| compound | symmetry | case | functional | result |
|---|---|---|---|---|
| Fe6AgNi | P-6m2 | - | MACE-MPA-0 (machine-learned potential) | frequency of the lowest Γ-point optical mode (negative values denote imaginary frequencies) 62.35 cm-1 |
| trigonal VSnSe2S2 | P3m1 | -1.5% [1-100] uniaxial strain | PBE+D3(BJ) | average strain perpendicular to the loading direction 0.510 % |
| trigonal TiSnS3Se | P3m1 | (0001) plane strained biaxially by +2.4% | r2SCAN+rVV10 | strain energy per atom 12.30 meV atom⁻¹; half-trace of the in-plane stress tensor (compression negative) 3.592 GPa |
| orthorhombic NbMo | Cmmm | (001) plane strained biaxially by -1% | PBE | mean density of states in a window of roughly ±0.2 eV centred on EF 0.626 states/eV per atom; average band velocity magnitude at EF 7.594 10⁵ m/s; strain energy per atom 3.252 meV atom⁻¹; half-trace of the in-plane stress tensor (compression negative) -3.107 GPa |